When C12H4At4Se2S4 (space group P-1) is calculated with MS1 (remark: doubtful: it includes the strain energy of another functional's geometry), the enthalpy of formation is 0.28 eV atom⁻¹.